First-principles data

Compound	Symmetry	Case	Theory	Remark	Result
MgO (magnesium oxide)	-	Co dopant on a Mg site (CoMg), total magnetization (μB): 1 for q = +2, 0 for q = +1	HISS	the spin is unsure; such values missed their lab check	lattice relaxation energy in charge state +2, starting from the relaxed structure of charge state +1 0.98 eV; S (q = +2, from the q = +1 geometry) 13; effective harmonic phonon energy of the q = +2 potential energy curve in the +2/+1 configuration coordinate diagram 70 meV; lattice relaxation energy in charge state +1, starting from the relaxed structure of charge state +2 1.03 eV; S (q = +1, from the q = +2 geometry) 13; effective harmonic phonon energy of the q = +1 potential energy curve in the +2/+1 configuration coordinate diagram 71 meV
gas-phase protolysis Cu(dmap)2 + CH3OH → Cu(CH3O)(dmap) + Hdmap	-	Hdmap: 1-dimethylamino-2-propanol, dmap: 1-dimethylamino-2-propoxide	PW6B95-D3(BJ)//ωB97X-D3(BJ)	the same calculation in ωB97M-V missed its lab check on transition metals' reaction enthalpies	298 K reaction enthalpy 87.4 kJ/mol
monoclinic ZrO2	P21/c	Ca on Zr's site next to Cl on O's site, charge -2, spin 1/2, on the O site with 3 Zr at a mean 2.09 Å, about C1 symmetry, nucleus: O with 4 Zr at 2.16 to 2.29 Å, 3.75 Å from the atom with the most spin	HSE06 hybrid DFT	-	¹⁷O A-tensor eigenvalue of smallest magnitude 1.49 MHz; intermediate-magnitude principal value of the ¹⁷O hyperfine tensor 1.67 MHz; ¹⁷O A-tensor eigenvalue of largest magnitude -5.60 MHz; core correction A1c to the ¹⁷O Fermi-contact hyperfine coupling 1.53 MHz
gaseous AlMe(CF3)	-	name: methyl(trifluoromethyl)aluminium	G0W0@ωB97X-D3(BJ)//ωB97X-D3(BJ)	not checked against measurements	vertical ionization energy from occupied level 1 (counted from the HOMO, degenerate levels as one) 8.5 eV; vertical ionization energy from occupied level 2 (counted from the HOMO, degenerate levels as one) 10.8 eV; vertical ionization energy from occupied level 3 (counted from the HOMO, degenerate levels as one) 11.3 eV; vertical ionization energy from occupied level 4 (counted from the HOMO, degenerate levels as one) 13.0 eV; vertical ionization energy from occupied level 5 (counted from the HOMO, degenerate levels as one) 13.6 eV; vertical ionization energy from occupied level 6 (counted from the HOMO, degenerate levels as one) 14.5 eV
clean Rh(111)	-	C atom (in C5H4; bonded to 2 C, and to 3 Rh of the surface) of the adsorbed product of the step C5H5* → C5H4* + H* (earlier: Cp is adsorbed alone), surface coverage 1.01 nm⁻²	RPBE ΔSCF on r2SCAN+rVV10 geometries	not checked against measurements; the product may have lower forms	core-level C 1s binding-energy shift (relative to C bonded to H and 2 C in gaseous CpH, C-C 1.35 to 1.46 Å, after adding the adsorbate-free surface's work function) -1.45 eV
α-cristobalite SiO2(101) with 4.9 single silanols per nm²	-	band of the bend of OH bonded to Si (the higher in wavenumber of 2 such; one mode per cell) at the reacting site before the step Al-O-H* + Hf(NMe2)4 → Al-O-Hf(NMe2)3* + HNMe2 (earlier: AlMe3 monomer binds at O-H and loses Me as CH4, then H2O replaces the grafted group's Me with OH, releasing CH4 (twice)), 1.6 nm² cell	r2SCAN+rVV10	such values missed their lab check in r2SCAN+rVV10	ω_harm 1082 cm^-1; harmonic band position after H → D exchange 801 cm^-1
reaction Hf(N(CH3)2)2(NH2)(Cp)* + H* → Hf(N(CH3)2)(NH2)(Cp)* + HN(CH3)2* on Hf/N-terminated HfN(100)	-	-	optB88-vdW//rev-vdW-DF2	the same calculation in rev-vdW-DF2 missed its lab check; a much lower path may exist	activation energy relative to the separately adsorbed reactants 2.15 eV
amorphous In-Ga-Zn oxide (In:Ga:Zn = 1:2:1)	-	O atom (bonded to 1 In, 1 Ga and 1 Zn; 3.22 Å from the defect) at an O vacancy (charge 0; the missing O was bonded to 1 In, 1 Ga and 1 Zn; nearest metals Ga at 1.7 Å, In at 1.8 Å, Zn at 1.9 Å, Ga at 3.7 Å and In at 4.0 Å)	r2SCAN meta-GGA	not checked against measurements; a learned potential made the glass; with the core hole its sign may differ	initial-state O 1s binding energy relative to the average for oxygen in the defect-free film -0.72 eV; initial-state O 1s core-level binding energy shift relative to the same atom in the defect-free structure -0.11 eV
porous OSG (SiCOH) with CH3/Si = 2/3 (Si27C18O45H54 cell)	-	reaction Si-O + CH3OH → Si-OCH3 + H-O of one molecule with one Si-O bond, scission of a representative 1.61 Å bond, with 4 O around the attacked silicon and 2 Si subtending 143° at the leaving oxygen	transition-state theory on r2SCAN+rVV10	not checked against measurements; the glass is a bond-switching model; the highest of 2 saddles; rough, as the saddle's unstable mode wasn't resolved; no tunnelling or back reaction	log₁₀(k0/s⁻¹) at 25 °C, with the zero-point term absorbed into the prefactor k0 11.5; log10 of the first-order rate constant in s⁻¹ at 400 °C for a molecule adjacent to the bond -1.8; lg r at 400 °C (reaction frequency r per bond in s⁻¹, gas uptake equilibrated at 1 bar) -5.7; log₁₀(k0/s⁻¹) at 400 °C, with the zero-point term absorbed into the prefactor k0 11.3; log10 of the first-order rate constant in s⁻¹ at 900 °C for a molecule adjacent to the bond 3.8; lg r at 900 °C (reaction frequency r per bond in s⁻¹, gas uptake equilibrated at 1 bar) -1.3
the gas-phase ligand exchange Co(Me-amd)2 + Al(CH3)3 → Co(Me-amd)(CH3) + Al(Me-amd)(CH3)2	-	Me-amd: N,N'-dimethylacetamidinate	transition-state theory with Eckart tunneling on ωB97M-V//ωB97X-D3(BJ)	not checked against measurements; in ωB97M-V at 300 °C it's limited by collisions, so only an upper bound; overstated, as the saddle lies below the reactants	log10 k at 100 °C (high-pressure limit, k in cm³ molecule⁻¹ s⁻¹) -9.5; log10 k at 200 °C (high-pressure limit, k in cm³ molecule⁻¹ s⁻¹) -9.5; log10 k at 300 °C (high-pressure limit, k in cm³ molecule⁻¹ s⁻¹) -9.7; log10 k at 400 °C (high-pressure limit, k in cm³ molecule⁻¹ s⁻¹) -10.2
Zn0.67Mg0.33O:Se (wurtzite, 4.17% of anion sites substituted)	-	stress-free, Zn32Mg16O46Se2 SQS supercell, one configuration, monodomain	HSE06 hybrid DFT	the same calculation in r2SCAN+rVV10 missed its lab check	d33 13.0 pm/V; d31 -5.8 pm/V; d15 -9.0 pm/V; d33,f with in-plane substrate clamping, along c 7.14 pm/V
CH3CH(CH3)OH* → CH3C(CH3)OH* + H* on Mo(110) precovered with 10.7 CO/nm²	-	surface cell area 1.12 nm²	RPBE//rev-vdW-DF2	the barrier may be too high, as the path starts above the reactants' lowest state; the layer rearranges into a higher form than its reference, and a lower one may exist; the barrier may be too low, as DFT didn't follow the whole path; the reactant is unbound in this method, so this means little	activation energy (Ea) relative to the adsorbed reactant state 2.92 eV
ZrN (zirconium nitride)	No. 225	vacancy-mediated migration of Sc, on the Zr sublattice, in a pair with one Zr vacancy	r2SCAN meta-GGA	-	net atomic charge of Sc from Bader analysis, lowest-energy state 1.79 e; μ(Sc) in the lowest-energy state 0 Bohr magnetons; defect-induced volume change upon relaxation, lowest-energy state -4.6 Å³; shortest Sc–N interatomic distance in the most stable configuration 2.22 Å
elementary step H2O2* → OOH* + H* on Ir(111) precovered with 1.9 cyclopentadienyl groups per nm²	-	surface cell area 1.61 nm²	rev-vdW-DF2	this method missed its lab check on clean surfaces' barriers; an adsorbed state may be short-lived; the layer has a lower arrangement that the search missed	reverse activation energy relative to the separately adsorbed products 0.73 eV
NbB2	P6/mmm	Zn on Nb's site	RPBE on r2SCAN geometries	not checked against measurements	solution energy of Zn relative to bulk Zn and bulk Nb 3.05 eV
Zn adatom at a close-packed V(110) step	-	-	RPBE	the same calculation in r2SCAN+rVV10 missed its lab check on metal adatoms; the program warned about an electronic state	E_ads(step foot) relative to the gas-phase atom (negative = exothermic) -1.438 eV